Computed values

Q: What does r²SCAN give for Hg<sub>2</sub>Mg<sub>2</sub>S<sub>3</sub>Se (space group Pm, #6)?
A: The isotropic shear modulus μ (Hill approximation) is 17.11 GPa, the VRH Young's modulus is 46.60 GPa, the enthalpy of mixing ΔH<sub>mix</sub> from the Pmn21 end members MgHgSe<sub>2</sub> and MgHgS<sub>2</sub> is 14.94 meV/atom, the Poisson's ratio ν<sub>H</sub> in the Hill approximation is 0.362, the aggregate compressional wave velocity V<sub>P</sub> is 3.913 km/s and the polycrystalline transverse sound velocity is 1.821 km/s.

Task: estimate the r²SCAN result for Ti4RhPd (space group P4/mmm).
Answer: a-axis lattice constant 3.064 angstrom and cell length c 9.953 angstrom

Q: What does r²SCAN give for substitutional In on the Sb site in Ca<sub>2</sub>Pd<sub>3</sub>Sb (space group P6<sub>3</sub>/mmc, #194) (1 in 6)?
A: The density of states N(E) averaged over approximately E<sub>F</sub> ± 0.4 eV is 0.458 states/eV per atom.

Q: What does r2SCAN+rVV10 give for the (11-20) surface of MgHg3S3Se (space group R3m) (8.3 Å film) (remark: doubtful: it includes the strain energy of another functional's geometry)?
A: The surface formation energy is 0.39 J/m2.